Crystal	System	Theory	Remark	Effective correlation energy U for defect charge q = -1 [eV]
silicon vacancy near the interface of SiO2 with the two polar faces of 4H-SiC in model 4	interface 2: SiO2 on C-face 4H-SiC(000-1), depth in SiC: 1.3 Å, nearest neighbors of site: 4 C	HSE	one site in one model; the defect moves or rebonds away from this site; includes a wider rearrangement of the stack; its rebonding leaves an atom further out short of a bond; this method missed its lab check	1.14